Task: estimate the G0W0@ωB97X-D3(BJ)//ωB97X-D3(BJ) result for gaseous [LiF]2 (name: lithium fluoride dimer) (remark: not checked against measurements).
Answer: vertical ionization energy from occupied level 2 (counted from the HOMO, degenerate levels as one) 13.0 eV, vertical ionization energy from occupied level 3 (counted from the HOMO, degenerate levels as one) 13.3 eV, vertical ionization energy from occupied level 4 (counted from the HOMO, degenerate levels as one) 13.7 eV and vertical ionization energy from occupied level 5 (counted from the HOMO, degenerate levels as one) 33.7 eV

Task: estimate the G0W0@ωB97X-D3(BJ)//ωB97X-D3(BJ) result for gaseous SnHF (name: fluorohydridotin) (remark: not checked against measurements).
Answer: vertical ionization energy from occupied level 2 (counted from the HOMO, degenerate levels as one) 13.2 eV, vertical ionization energy from occupied level 3 (counted from the HOMO, degenerate levels as one) 13.7 eV, vertical ionization energy from occupied level 4 (counted from the HOMO, degenerate levels as one) 13.9 eV, vertical ionization energy from occupied level 5 (counted from the HOMO, degenerate levels as one) 16.5 eV and vertical ionization energy from occupied level 6 (counted from the HOMO, degenerate levels as one) 34.6 eV